DFT results

With r²SCANh, we obtain for ordered Sc1.5Ga0.5N (P63/mmc, No. 194) an average volume per atom of 14 Å³/atom.
Calculations on MnTa4C2S4 (P2/m, No. 10) with r²SCAN+rVV10 yield a bulk modulus B of 127 GPa.
With r²SCAN+rVV10, we obtain for PdAu2Te6 (P-31m, No. 162) a total magnetic moment per atom of 0.0 μB per atom.
With r²SCAN+rVV10, we obtain for Zn2Si2SbAs3 (C2, No. 5) a ΔEf of -0.2 eV per atom.
With DFT-r2SCAN, we obtain for a neutral Mn vacancy in MnAl5 (P-62m) (Mn-rich) a defect formation enthalpy ΔHf of 2.0 eV.
Calculations on zircon lutetium vanadate with HSE06 with spin-orbit coupling yield a minimum direct gap minus fundamental gap from HSE06 with spin-orbit coupling of 0.00 eV and a HSE06 energy gap without minus with spin-orbit interaction of 0.00 eV.
With r²SCAN+rVV10, we obtain for a (013) slab of Sc6Pt5 (Immm, No. 71) a surface energy σ of 1.6 J m⁻².
Calculations on the (150) surface of NdCoSi2 (Cmcm) (no spin) with DFT-r2SCAN yield a surface energy σ of 1.5 J m⁻².
With r²SCAN+rVV10, we obtain for PdAu (R-3m, No. 166) a crystallographic density Dx of 15.81 g/cc, an energy relative to the most stable decomposition products of 36 meV/atom, an energy of cohesion of 4.20 eV per atom and a total DOS at the Fermi energy of 0.57 per eV per atom.
With DFT-r2SCAN, we obtain for the (101) surface of Mg3Zn12SiTe16 (I-4m2) a surface energy σ of 0.3 J m⁻².
Calculations on ordered In0.875Al0.125Sb (F-43m, No. 216) with DFT-HSE06 yield a computed electronic band gap Eg with SOC included of 0.27 eV, a crystallographic density Dx of 5.47 g/cc and an energy relative to the most stable decomposition products of 7 meV/atom.
With r²SCAN+D4, we obtain for ZrNbTe4 (C2/m, No. 12) (remark: the magnetic order is undecided) a total magnetic moment per atom of 0.0 μB per atom.
Calculations on a (201) slab of YPtSi (Pnma, No. 62) with DFT-r2SCAN yield a workfunction of 3.5 eV.
With r²SCAN+rVV10, we obtain for ZrCl (R-3m) a bulk modulus B of 43 GPa.
With G0W0 from r²SCAN, before the exciton, we obtain for Sr4ZnO5 (I4, No. 79) a computed Eg (G0W0, no excitonic correction) of 4.65 eV.
Calculations on a (010) slab of ZrVW (Imma, No. 74) with DFT-r2SCAN yield a workfunction of 3.8 eV.
With r²SCAN+rVV10, against HSE06's band edges, we obtain for a Si dopant on an As site in alacranite (As8S9) (P2/c, No. 13) a donor CTL below the CB minimum of 1.85 eV, an acceptor ionization energy ΔEA from the valence band edge of 1.41 eV and a distance of the deepest charge transition level from the closer band edge of 0.98 eV.
Calculations on NiGaAlO4 (P4122) with DFT-r2SCAN yield a total magnetic moment per atom of 0.0 μB per atom.
With r²SCAN+rVV10, we obtain for Tl2BaSe2 (R-3m, No. 166) a bulk modulus B of 28 GPa.
With r²SCAN+rVV10, we obtain for a (100) slab of CdSiN2 (Pna21, No. 33) a χ (semilocal DFT) of 3.58 eV and a semilocal ionization energy of 5.58 eV.
With the study of adsorption in HSE06+D4 (starting from r²SCAN+rVV10's structures), we obtain for the (010) surface of SrHg2Te3 (Cc) a S adsorption energy (HSE06+D4) of -0.02 eV.
With the study of doping limits (r²SCAN+rVV10, against HSE06's band edges), we obtain for ScSI (Pmmn, No. 59) an n-type doping limit below the conduction band minimum of -0.27 eV and a p-type Fermi level limit above Ev of -0.04 eV.
Calculations on the (10-14) surface of Mo3N2 (R-3m) with DFT-r2SCAN yield a surface energy σ of 2.8 J m⁻².
Calculations on La8NiZn7C8 (Cm) with DFT-r2SCAN yield a bulk modulus B of 66 GPa.
With DFT-r2SCAN, we obtain for FeSn2 (Fddd) a crystallographic density Dx of 8.25 g/cc, an energy relative to the most stable decomposition products of 159 meV/atom, an energy of cohesion of 3.57 eV per atom and a total DOS at the Fermi energy of 0.40 per eV per atom.
Calculations on CuZn2AlSe4 (I-42m, No. 121) with the study of doping limits (r²SCAN, against HSE06's band edges) yield an n-type doping limit below the conduction band minimum of 0.87 eV, a p-type Fermi level limit above Ev of 0.30 eV and a minimum of the electron and hole doping limits of 0.30 eV.
With DFT-HSE06, we obtain for Ba3La4O9 (R3, No. 146) a computed Eg^dir of 4.38 eV.
With DFT-r2SCAN, we obtain for a (100) slab of Sr2Ga2O5 (Pbca, No. 61) an ionization potential of 4.9 eV.
Calculations on the (310) surface of Nb5Si2As (I4/mcm) with r²SCAN+rVV10 yield a surface energy σ of 2.5 J m⁻².
Calculations on the (0001) surface of Nb3SeI3Br4 (P3m1) with r²SCAN+rVV10 (remark: from the mean of two unlike faces) yield a χ (semilocal DFT) of 4.63 eV and a semilocal ionization energy of 5.49 eV.
With DFT-r2SCAN, we obtain for RhPt4 (I4/m) an average volume per atom of 15 Å³/atom.
Calculations on Ba3GeO5 (I4/mcm, No. 140) with DFT-r2SCAN yield a crystallographic density Dx of 6.02 g/cc, an energy relative to the most stable decomposition products of -9 meV/atom and an energy of cohesion of 5.42 eV per atom. In experiments on Ba3GeO5 (tetragonal), the density is 5.79 g/cm³.